formula	symmetry	system	theory	result
GaAl2N3	Cm, no. 8	substitutional Hg impurity at the Ga site (site 2 of 2), 1 of 6 replaced	r²SCAN	total magnetization of the cell 1 μB; maximum spin magnetic moment on a single atom 0.181 μB
Sc2GaAlN4	P4/mmm	-	HSE	calculated minimum direct band gap 1.926 eV
BiNbO4	P2/c, no. 13	-	GGA-PBE	lattice parameter a 5.287 angstrom; unit-cell parameter b 5.734 angstrom; cell length c 5.410 angstrom
GeSi5(100) slab	I-4m2, no. 119	7.8 Å slab, dangling bonds saturated with H	RPBE	E_vac − E_CBM 3.41 eV